tetragonal ScLi<sub>3</sub>F<sub>2</sub>Cl<sub>4</sub> in I4/mmm by PET-MAD-S 1.6 (machine-learned potential) => ΔE<sub>f</sub> -2.58 eV per atom